Relaxed structures from a DFT study of gaseous Cr(C2Me2)(CO)4; name: (2-butyne)tetracarbonylchromium

They can include metastable forms and fragments. An ion may have rearranged or come apart. Learned potentials proposed many of the starting structures.

The neutral form of Cr(C2Me2)(CO)4 (8 C, 1 Cr, 6 H and 4 O atoms, singlet), relaxed in ωB97X-D3(BJ):
19
pbc="F F F"
Cr 0.842 -0.457 0.404
C -0.6 0.675 -2.337
C -0.388 0.334 -0.904
C -0.926 0.384 0.273
C -2.137 0.814 1.023
H -0.545 -0.229 -2.962
H -1.579 1.153 -2.495
H 0.186 1.359 -2.692
H -1.87 1.543 1.803
H -2.881 1.273 0.353
H -2.603 -0.044 1.531
C 2.4 0.327 1.084
O 3.325 0.871 1.484
C 1.187 -2.282 0.638
O 1.336 -3.411 0.756
C 1.8 -0.626 -1.205
O 2.35 -0.713 -2.204
C 0.248 -0.486 2.187
O -0.146 -0.484 3.262

The cation of Cr(C2Me2)(CO)4 (8 C, 1 Cr, 6 H and 4 O atoms, charge +1, doublet), relaxed in ωB97X-D3(BJ):
19
pbc="F F F"
Cr 0.856 -0.446 0.409
C -0.593 0.66 -2.346
C -0.402 0.339 -0.906
C -0.936 0.388 0.265
C -2.137 0.8 1.039
H -0.538 -0.251 -2.961
H -1.575 1.13 -2.497
H 0.187 1.349 -2.701
H -1.872 1.536 1.813
H -2.881 1.248 0.365
H -2.593 -0.064 1.544
C 2.531 0.38 1.136
O 3.45 0.892 1.533
C 1.209 -2.399 0.654
O 1.355 -3.509 0.768
C 1.758 -0.58 -1.283
O 2.264 -0.648 -2.294
C 0.172 -0.426 2.206
O -0.257 -0.401 3.254

The anion of Cr(C2Me2)(CO)4 (8 C, 1 Cr, 6 H and 4 O atoms, charge -1, doublet), relaxed in ωB97X-D3(BJ):
19
pbc="F F F"
Cr 0.872 -0.476 0.418
C -0.571 0.668 -2.352
C -0.415 0.349 -0.909
C -0.947 0.397 0.257
C -2.13 0.808 1.058
H -0.499 -0.247 -2.963
H -1.539 1.156 -2.57
H 0.238 1.335 -2.693
H -1.836 1.518 1.85
H -2.912 1.282 0.438
H -2.574 -0.062 1.57
C 2.267 0.604 1.005
O 3.182 1.213 1.392
C 0.894 -2.333 0.508
O 0.985 -3.492 0.602
C 1.924 -0.71 -1.094
O 2.55 -0.84 -2.064
C 0.416 -0.567 2.216
O 0.094 -0.603 3.331

The neutral form of Cr(C2Me2)(CO)3 (7 C, 1 Cr, 6 H and 3 O atoms, singlet), relaxed in ωB97X-D3(BJ):
17
pbc="F F F"
Cr -1.157 0.32 0.114
C 1.913 -0.45 0.996
C 0.738 -0.175 0.13
C 0.286 -0.101 -1.084
C 0.685 -0.276 -2.512
H 1.722 -1.321 1.642
H 2.122 0.403 1.659
H 2.809 -0.653 0.389
H 0.556 -1.332 -2.797
H 0.068 0.327 -3.194
H 1.743 -0.011 -2.668
C -2.625 -0.795 0.518
O -3.462 -1.533 0.779
C -1.912 2.021 0.44
O -2.292 3.08 0.652
C -0.745 0.269 1.912
O -0.449 0.228 3.022

The cation of Cr(C2Me2)(CO)3 (7 C, 1 Cr, 6 H and 3 O atoms, charge +1, sextet), relaxed in ωB97X-D3(BJ):
17
pbc="F F F"
Cr -0.903 0.241 0.763
C 2.361 0.152 0.598
C 1.223 -0.131 -0.294
C 0.403 -0.406 -1.159
C -0.403 -0.781 -2.336
H 2.438 -0.601 1.397
H 2.284 1.15 1.056
H 3.291 0.119 0.009
H -0.994 -1.689 -2.142
H -1.078 0.032 -2.64
H 0.277 -0.991 -3.176
C -2.846 -0.401 0.099
O -3.861 -0.742 -0.242
C -0.795 2.415 0.87
O -0.724 3.536 0.899
C -0.453 -0.7 2.661
O -0.222 -1.204 3.638

The anion of Cr(C2Me2)(CO)3 (7 C, 1 Cr, 6 H and 3 O atoms, charge -1, doublet), relaxed in ωB97X-D3(BJ):
17
pbc="F F F"
Cr -0.875 0.097 0.854
C 1.294 1.999 -0.862
C 0.474 0.882 -0.29
C 0.415 -0.427 -0.481
C 1.071 -1.482 -1.309
H 1.87 2.499 -0.065
H 0.642 2.771 -1.304
H 2.008 1.665 -1.642
H 1.57 -2.226 -0.665
H 0.324 -2.036 -1.901
H 1.826 -1.07 -2.006
C -1.3 -1.679 0.919
O -1.524 -2.823 0.916
C -2.657 0.584 0.715
O -3.781 0.851 0.567
C -0.745 0.192 2.698
O -0.613 0.204 3.856
